r²SCAN, against HSE06's band edges predicts that an interstitial H atom (H_i) in LiInO2 (space group R-3m, #166) has a H⁺ interstitial formation energy at the top of the valence band (chemical potential from H2 gas) of -2.20 eV.
r²SCAN, against HSE06's band edges gives an interstitial H atom (H_i) in Li2HgGeO4 (space group Pmn2_1, #31) a H⁺ interstitial formation energy at the top of the valence band (chemical potential from H2 gas) of -1.74 eV.
r²SCAN, against HSE06's band edges predicts that an interstitial H atom (H_i) in NaInO2 (space group R-3m, #166) has a H⁺ interstitial formation energy at the top of the valence band (chemical potential from H2 gas) of -1.49 eV.
r²SCAN, against HSE06's band edges gives an interstitial H atom (H_i) in LiGaZrSn2Ta2O13 (space group C222_1, #20) a H⁺ interstitial formation energy at the top of the valence band (chemical potential from H2 gas) of -2.77 eV.